When a neutral Cd vacancy in CdRhF6 (space group R-3) (32-atom cell, from the pure elements) is calculated with r2SCAN, the formation energy is 5.7 eV.

When a neutral Pb-site vacancy (V_Pb) (next to 1 S, 2 Se and 2 Te) in Pb₆S₄SeTe (space group No. 8) (36-atom cell, μi = μi(pure element)) is calculated with rVV10, the formation energy is 2.0 eV.